Ni12P5 [P-1], neutral native P interstitial, 34-atom cell | HSE06 hybrid DFT | near-Fermi-level density of states (DOS, window half-width ≈ 0.4 eV) 0.345 states/eV per atom
Mo4Fe3 [Cmmm], neutral Mo vacancy (15-fold site), 42-atom cell | PBEsol+DMFT | maximum dynamically screened moment of a d shell in the paramagnetic state 0.747 μB | largest instantaneous d-electron local moment 1.957 μB
ScYO3 [R-3], (10-11)-oriented surface, 13.6 Å film | DFT (PBEsol) | CBM depth below vacuum 1.47 eV
Sc2Cu2In [P4/mbm], Ni substituting for Cu, 1 in 12 | AM05 | near-Fermi-level density of states (DOS, window half-width ≈ 0.4 eV) 0.695 states/eV per atom
InRhF6 [C2/m], sheet, 2 layers | HSE06+D3 | cleavage energy 0.22 J/m2
VNbTa2N4 [P-6m2], Mn incorporated on the vanadium sublattice, 1 in 4 | r²SCAN+rVV10 (remark: doubtful) | ΔE_sub 2.09 eV
Al4Pt3IrY2 [P-4m2], Ga incorporated on the Al sublattice (site 1 of 3), 1 in 16 | r²SCAN+SOC | near-Fermi-level density of states (DOS, window half-width ≈ 0.4 eV) 0.489 states/eV per atom
GaLaSrO4 [I4mm] | HSE06 hybrid DFT | mean atomic volume 13.2 Å3/atom
Y4BiTe3 [I4/mmm], (100) surface, 12.2 Å film | HSE12s | computed electronic band gap 0.00 eV
In4Ag [I4/mmm], neutral vacancy on the In sublattice (next to 4 Ag and 8 In), 25-atom cell, Ag-rich | DFT-LDA (remark: doubtful: it includes the strain energy of another functional's geometry) | ΔE_f 0.85 eV
PbCdOCl2 [P21/c], (001) surface, 8.9 Å film | HSE06 hybrid DFT | computed min. direct gap 3.685 eV
Al2Ni3PdHf2 [P-4m2], neutral Ni-on-Hf antisite, 32-atom cell | r2SCAN meta-GGA | near-Fermi-level density of states (DOS, window half-width ≈ 0.4 eV) 0.604 states/eV per atom